| compound | symmetry | case | theory | interatomic distance of the most elongated Al-N neighbor pair at 17.5% applied shear strain [angstrom] | interatomic distance of the most elongated Al-N neighbor pair at 21% applied shear strain [angstrom] | interatomic distance of the most elongated Al-N neighbor pair at 24.5% applied shear strain [angstrom] | interatomic distance of the most elongated Al-N neighbor pair at 26.6% applied shear strain [angstrom] | interatomic distance of the most elongated Al-N neighbor pair at 27.4% applied shear strain [angstrom] | interatomic distance of the most elongated Al-N neighbor pair at 28% applied shear strain [angstrom] |
|---|---|---|---|---|---|---|---|---|---|
| AlN | P63mc, no. 186 | periodically ordered alloy containing 1 Si_N per 8 N lattice sites, wurtzite, charge-neutral Al8N7Si supercell, space group P3m1, (10-10)[-12-10] shear, other stress components relaxed | r2SCAN | 2.034 | 2.058 | 2.093 | 2.117 | 2.124 | 2.125 |